Computed values

Formula	Space group	Case	Method	Remark	Result
oxygen vacancy (V_O) in the vicinity of the β-Ga2O3(-201)/amorphous SiO2 interface	-	6.1 Å into the β-Ga2O3 from interface 2, at a site bonded to 4 Ga	HISS	one site in one model; not converged with the cell's size; an unsure charge correction; the same calculation in HSE06 missed its lab check	E(+2/0) − EV(β-Ga2O3) 3.70 eV
amorphous oxide of In and Zn in the atomic ratio 1:2	-	O atom (bonded to 1 In and 3 Zn; 3.94 Å from the defect) at interstitial H (charge -1; as H on metal; nearest metals In at 1.8 Å, Zn at 1.9 Å, Zn at 2.1 Å, In at 2.9 Å and In at 2.9 Å)	r2SCAN	not checked against measurements; a learned potential made the glass; usually not the lowest form at this charge; without the cell's charged background, about 0.2 eV higher per unit of positive charge; with the core hole its sign may differ	ΔEB(O 1s, initial state) with respect to the pristine-film O average -0.28 eV; ΔEB(O 1s, initial state) with respect to the same site in the defect-free cell 0.04 eV
wurtzite aluminium nitride	P63mc	defect pair of magnesium on the aluminum site and hafnium on the aluminum site (MgAl–HfAl), in its lowest form at each charge	DD-r²SCAN	not checked against measurements	defect relaxation volume for q = 0 12.0 Å^3; dE_f/dε for biaxial strain in the (001) plane, tension positive, q = 0 -349 meV/%; lowest slope of formation energy vs. tensile strain among defect orientations, uniaxial stress along [100], charge 0 -133 meV/%; maximum ∂E_form/∂ε over orientations, uniaxial tension along [100] with lateral relaxation, charge state 0 -120 meV/%
amorphous In-Zn oxide (In:Zn = 1:1)	-	In atom (neighbours O at 2.04, 2.08, 2.09 and 2.16 Å; nearest metal Zn at 3.06 Å; 2.76 Å from the defect) at interstitial H (charge +1; as a hydroxyl; nearest metals In at 2.6 Å, In at 2.6 Å, In at 2.8 Å, Zn at 2.9 Å and Zn at 3.1 Å)	r²SCAN ΔSCF	not checked against measurements; a learned potential made the glass; without the cell's charged background, about 0.2 eV higher per unit of positive charge	ΔBE(In 3d) relative to the In mean in the defect-free film 0.49 eV
(110) face of tungsten, initially clean, with 14.2 O per nm² added	-	one impact of a neutral 25 eV Ar atom, incident along the normal, aimed at a point 0.1 Å from the highest W atom, on a line that passes 1.59 Å from O 1.2 Å above the top and 1.61 Å from O 1.2 Å above the top, slab at 0 K, depths below the host's highest atom, negative above it	r²SCAN molecular dynamics	one trajectory, not a mean	potential energy gained by the system at time 1.2 fs -0.04 eV; potential energy gained by the system at time 7.1 fs 0.09 eV; potential energy gained by the system at time 13 fs 1.25 eV; potential energy gained by the system at time 19.1 fs 5.63 eV; potential energy gained by the system at time 27.2 fs 15.59 eV; potential energy gained by the system at time 30.4 fs 19.07 eV
pristine copper (111) substrate	-	O atom (in H3OSi; bonded to H and Si) of reacted SiH3(OH) (split into H3OSi (on Cu) and H (on Cu)), coverage 1.14 per nm²	PBEsol ΔSCF on r²SCAN+rVV10 geometries	not checked against measurements; other products may be lower	O 1s BE shift (adsorbate-free surface WF added, ref. O bound to H and Si in SiH3(OH) gas) -2.70 eV
2H-tungsten(IV) sulfide	P63/mmc	titanium on the tungsten site (TiW), 2H polytype, at the measured lattice, charge 0, atom: Ti with 6 S at 2.40 Å, part of the defect	PBEsol ΔSCF on r²SCAN geometries	such values missed their lab check, which had only other elements; less sure, as charge may have moved towards the hole	ΔEB(Ti 2p) relative to Ti_W (q = -2) 0.85 eV
wurtzite zinc monoxide	-	defect pair of gallium on the zinc site and silver on the zinc site (GaZn–AgZn), charge 0	r2SCAN	such values missed their lab check, which had only other elements	defect-induced change in the 2p binding energy of one zinc atom 3.6 Å from the center of the defect (initial-state model, relative to the perfect crystal) -0.14 eV; defect-induced change in the 2p binding energy of one zinc atom 4.2 Å from the center of the defect (initial-state model, relative to the perfect crystal) -0.14 eV; initial-state Zn 2p core-level binding energy shift relative to the pristine crystal, averaged over 2 atoms at 4.3 Å from the defect center (lower value of 2 inequivalent site types at that distance) -0.19 eV; mean Zn 2p BE shift vs. defect-free bulk in the initial-state approximation (3 atoms 4.3 Å from the defect centre, higher-valued of 2 groups at this distance) 0.23 eV; defect-induced change in the 2p binding energy of one zinc atom 4.8 Å from the center of the defect (initial-state model, relative to the perfect crystal) -0.21 eV
Ni interstitial in a-Zn2SiO4	-	charge +2, Fermi level at mid-gap, mean over cells' lowest sites	PBEsol on r²SCAN geometries	not checked against measurements; a learned potential made the glass	solution energy with bulk nickel as the reference state 0.73 eV; solution energy (atomic Ni reference) -4.73 eV
β-Si3N4(0001) surface terminated with 6.0 NH2 and 6.0 NH per nm²	-	band of the symmetric Si-N stretch of N bonded to Hf and two Si (mixed with the Si-N stretch of NH bonded to Hf and Si; one mode per cell) at the reacting site after the step N-H* + N-Hf(NH2)3* → (N)2Hf(NH2)2* + NH3 (earlier: HfCl4 binds at N-H and loses Cl as HCl, then NH3 replaces the grafted group's Cl with NH2, releasing HCl (three times)), 1.5 nm² cell	rev-vdW-DF2	the product may have lower forms	mean bond length ⟨r⟩ of the stretching bonds 1.684 angstrom
Ge(111) with a monolayer of H (one on each outermost Ge atom)	-	etch step (*Ge)SiHCl2 + HF(g) → *GeH + SiHCl2F(g) (HF breaking the last Si-Ge back bond), 1.25 nm² cell	HSE06-D3(BJ)//r²SCAN+rVV10	its k-points omit Γ, so the gap may be too wide	computed band gap of the thin slab before the reaction step, including surface states 1.82 eV; slab valence band maximum (VBM) including surface states, relative to vacuum, before reaction -5.11 eV; E_LUMO (slab, before reaction, vs. vacuum) -3.29 eV; computed HOMO–LUMO gap of the thin slab at the transition state, including surface states 1.83 eV; computed band gap Eg of the thin slab after reaction (surface states included, any gas-phase product removed) 1.82 eV; highest occupied eigenvalue of the reacted slab, referenced to the vacuum level, with no gas-phase products present -4.87 eV
(-201)-oriented freestanding β-Ga2O3 (C2/m) film 6 cation layers thick	-	indexed on a 12.2 × 3.0 × 5.8 Å cell, 2×1 cell, with 1 × (O replaced by 2 Cl) on each face per 45 Å² cell	r²SCAN+rVV10	not checked against measurements	mean interplanar spacing of cation planes 1 and 2 over both film surfaces, indexed from each surface inwards 1.663 angstrom; mean interplanar spacing of cation planes 2 and 3 over both film surfaces, indexed from each surface inwards 2.912 angstrom; mean interplanar spacing of cation planes 3 and 4 over both film surfaces, indexed from each surface inwards 1.847 angstrom
stibnite diantimony trisulfide	Pnma	boron on the antimony site (BSb), on the 4c site with 6 S neighbours at a mean 2.84 Å, with the pure elements as reservoirs	HSE06	not checked against measurements	midgap formation energy 0.30 eV; most stable charge state with the Fermi level at midgap 0.00 e; charge-state 0 formation energy (EF at the VB maximum) 0.30 eV
titanium(IV) oxide	P42/mnm	rutile-type structure, in shear on (110) along [001], other stresses relaxed	r2SCAN	-	separation of the titanium–oxygen neighbours most extended by the load when sheared to 0% strain 1.981 angstrom; separation of the titanium–oxygen neighbours most extended by the load when sheared to 1.4% strain 1.981 angstrom
bare Mo(110)	-	one impact of a neutral 75 eV Ar atom, incident along the normal, aimed at a point 0.1 Å from the highest Mo atom, on a line that passes 0.10 Å from Mo at the top and 1.47 Å from Mo 2.1 Å below the top, slab at 0 K	r²SCAN molecular dynamics	not checked against measurements; a longer run might end differently; not converged with the k-mesh; one trajectory, not a mean	N_broken, slab bonds still broken between remaining atoms after relaxing 16; newly formed bond count in the slab among the atoms that remain, after relaxation 10
Sn-substituted perovskite SrHfO3 (4 Sn on Hf sites per 8 formula units)	-	one quasi-random cell, stress-free, space group P-1, pseudocubic axes a ≤ b ≤ c	PBEsol on r²SCAN+rVV10 geometries	not checked against measurements	mean Sn Born charge Z* parallel to a 4.40 e; mean tin dynamical effective charge along the b axis 4.38 e; average dynamical effective charge of tin in the c direction 4.40 e; mean O Born charge Z* parallel to a -2.49 e; mean oxygen dynamical effective charge along the b axis -2.51 e; average dynamical effective charge of oxygen in the c direction -2.50 e
hexagonal gallium mononitride	-	defect pair of manganese on the gallium site and aluminum on the gallium site (MnGa–AlGa), charge +1, spin 3/2, about C1 symmetry, nucleus: Ga with 4 N at 1.94 to 2.00 Å, 3.2 Å from the atom with the most spin	DD-PBE0 on HSE06 geometries	the isotropic part lacks core polarization	⁶⁹Ga isotropic hyperfine coupling 26.3 MHz; anisotropic part (A∥ − a_iso)/2 of the ⁶⁹Ga hyperfine interaction 1.48 MHz
the reaction MoO(HCl)(NH)* → MoO(NH)* + HCl* on Mo/N-terminated β-Mo2N(001)	-	-	RPBE//rev-vdW-DF2	the program warned about an electronic state; no saddle was found on the path; the top lies below the separated reactants or products	Ea along the proposed path (from the adsorbed reactant) 0.00 eV
(101)-oriented α-cristobalite SiO2 with a single-silanol surface concentration of 4.9 × 10¹⁴ cm⁻²	-	Si atom (in a molecule with no bond to the surface; bonded to 3 O and C) of intact adsorbed SiMe(OMe)3, coverage 0.61 per nm²	r²SCAN ΔSCF on r²SCAN+rVV10 geometries	not checked against measurements	core-level Si 2p3/2 binding-energy shift (relative to Si bonded to 3 O and C in gaseous SiMe(OMe)3) 0.94 eV; initial-state part of the Si 2p3/2 shift (relative to Si bonded to 3 O and C in gaseous SiMe(OMe)3) 1.58 eV; final-state (screening) part of the Si 2p3/2 shift (relative to Si bonded to 3 O and C in gaseous SiMe(OMe)3) -0.64 eV
(2×2)-O/Ru(0001), 0.25 ML in hcp hollow sites	-	band of the skeletal bend at CH bonded to two C and Ru (mixed with the antisymmetric Ru-C stretch of CH bonded to two C and Ru; 3 modes per cell) at the reacting site after the step RuCp2 → C10H9Ru* + H* (RuCp2 dissociates at a C-H bond of a ring), 1.0 nm² cell	r²SCAN+rVV10	such values missed their lab check in r2SCAN+rVV10; the product may have lower forms	min. harmonic freq. in the band 587 cm⁻¹; highest harmonic frequency in the band 605 cm⁻¹
a-InGaZnO4 surface, OH coverage 6.9 nm⁻²	-	etch step *Zn + *OH + HF(g) + NH3(g) → *Zn-F + H2O(g) + NH3(g) (HF turning OH into H2O, with NH3 as the proton's relay, with its F going to Zn), 1.16 nm² cell	RPBE//r²SCAN+rVV10	not checked against measurements; one patch of a glass that a learned potential made; the product is barely a minimum; the surface is metastable, as it has a lower form	reaction energy from the separated reactants to the adsorbed products, before desorption -0.86 eV
fully strained Si0.5Ge0.5 epilayer on (001)-oriented silicon	-	Ge atom (bonded to 3 Si at 2.39 to 2.59 Å and 1 Ge at 2.51 Å; 2.1 Å from the defect's centre; 2.1 Å into the Si0.5Ge0.5 from the interface) at a Ge vacancy (charge -2; 0.7 Å into the Si0.5Ge0.5 from the interface) in a stack	r²SCAN ΔSCF on HSE06 geometries	atoms' shifts narrowly missed their lab check; one small model of the interface	Ge 2p XPS peak shift towards higher binding energy from the mean peak position inside defect-free Si0.5Ge0.5 -0.78 eV
clean MgO(100)	-	surface Mg atom (bonded to 5 O, and to Si of the adsorbate; 0.1 Å above the adsorbate-free surface's top heavy atom) beside the adsorbed product of the step Si2Cl6 → SiCl3* + SiCl3* (SiCl3 = trichlorosilyl), coverage 0.71 per nm²	r²SCAN ΔSCF on r²SCAN+rVV10 geometries	its lab check passed, but had no case like this; the product may have lower forms	Mg 2p3/2 relative binding energy (substrate line set to zero) 0.58 eV; Mg 2p3/2 XPS shift due to initial-state effects, measured from the substrate's own peak 0.65 eV; final-state contribution to the Mg 2p3/2 core-level shift relative to the substrate peak -0.07 eV
SnF4 surface with (001) orientation	-	reaction Sn* + 4 F* + 3 SiH4(g) → Sn vacancy + SnH3F(g) + 3 SiH3F(g) at a top Sn atom (originally bonded to 6 F), 1.65 nm² cell	r²SCAN+rVV10	this method missed its lab check on which materials etch	energy of the overall reaction per atom removed 2.19 eV